First-principles data

At the hybrid DFT (HSE06) level, CaLiAs [Pnma] shows a computed minimum direct band gap of 1.83 eV, a mass density of 3.29 g cm⁻³ and a decomposition energy (negative if stable) of -81 meV/atom.